Simulation summary

At the DFT (LDA) level, pyrite-type ZnSe2 [Pa-3] shows an ionisation energy of a hydrogen-like donor of 10.0 meV, an a_B* of a hydrogen-like donor of 30.1 angstrom and an ε_static (point-charge screening) of 23.5.

At the DFT-r2SCAN level, the Y2CoNi5(01-12) surface [R3m, rhombohedral] shows a surface formation energy of 1.75 J/m².

According to DFT-r2SCAN, MgZr4N5 [C2/m, monoclinic] has a net magnetic moment μ of 0.00 μ_B/atom.

At the the study of doping limits (r2SCAN, against HSE06's band edges) level, MgBeSi2P4 [I-4, tetragonal] shows an n-type doping limit below the conduction band minimum of -0.21 eV and a p-type pinning level E_pin − E_VBM of 0.81 eV.

According to DFT-r2SCAN, YGe3 [Pmma, orthorhombic] has a net magnetic moment μ of 0.00 μ_B/atom.

At the DFT-r2SCAN level, Sr2La2CoFeO8 [Amm2, orthorhombic] shows a maximum on-site magnetic moment of 3.69 μB, a magnetic polarization J of 0.00 T and a ferromagnetic stabilization energy relative to the lowest competing magnetic order of -22 meV per magnetic atom.

According to DFT-r2SCAN, HfNb2Mo [Immm] has a net magnetic moment μ of 0.00 μ_B/atom.

At the DFT-r2SCAN level, an interstitial nitrogen atom in higher manganese silicide Mn4Si7 (remark: for that concentration alone, with the framework broken) shows an E_b of one added N atom of -1.83 eV.

According to DFT-r2SCAN, the barium digermanate(001) surface [Cmce, orthorhombic] has an E_ads (H2O, metal/metalloid ion site) of -0.59 eV, an E_ads (NH3, metal/metalloid ion site) of -0.47 eV and a cation-site adsorption energy of H2O relative to that of NH3 of -0.12 eV.

According to DFT-r2SCAN, the (110) face of blossite (copper divanadate) has a VBM depth below vacuum of 7.60 eV.

According to r2SCAN, of the electrons alone, at long wavelengths, Ba6Sc2Al4O15 [P2/c, monoclinic] has an optical birefringence of 0.022 and an optical index n of 1.905.

According to r2SCAN+rVV10, Ba2InO [Cmcm, orthorhombic] has an average volume per atom of 28.7 Å3/atom.

At the DFT-HSE06 level, LiHg2AlTe4 [Pmn21, orthorhombic] shows a calculated E_gap of 1.59 eV.

At the r2SCAN+D4 level, Zr2PTe2 [R-3m, rhombohedral] shows an average volume per atom of 25.4 Å3/atom.

According to DFT-r2SCAN, the MnPd2(010) surface [Pnma, orthorhombic] has a surface formation energy of 1.69 J/m².

According to DFT-r2SCAN, sodium tellurate(VI) [Pbcn, orthorhombic] has a density ρ of 4.34 g/cc, an energy above the convex hull of competing phases of -22 meV atom⁻¹ and an E_coh per atom of 3.81 eV per atom. Measurements on Na2TeO4 (Pbcn) find a density of 4.28 g/cm³ (orthorhombic, measured density).

According to DFT-r2SCAN, HgZn3O4 [Pm, monoclinic] has a calculated E_gap of 0.09 eV.

According to DFT-r2SCAN, the BaIn2(121) surface [Imma, orthorhombic] has a work function of 3.15 eV.

At the r2SCAN, at 300 K with vibrations level, Zr6N5 [C2/m, monoclinic] shows a V(300 K) from r2SCAN with phonon contributions of 13.32 Å3/atom.

According to DFT-HSE06, Ba3SrHfO6 [R-3c] has a calculated lowest direct bandgap of 5.07 eV, a calculated E_g (with SOC) of 4.97 eV, a density ρ of 6.63 g/cc and an energy above the convex hull of competing phases of 31 meV atom⁻¹.

At the DFT-PBEsol level, the (10-11) surface of Hf3SiN2 [P63/mmc] shows a surface formation energy of 2.04 J/m².

According to DFT-HSE06, Tl4CaCl6 [R-3c] has a calculated E_gap of 4.26 eV.

According to DFT-HSE06, Zn3Mn9O16 [P-4m2, tetragonal] has a calculated lowest direct bandgap of 2.81 eV.

At the DFT-r2SCAN level, the (010) surface of Pr2Ti3O8Cl2 [Pbcn] shows a surface formation energy of 0.76 J/m².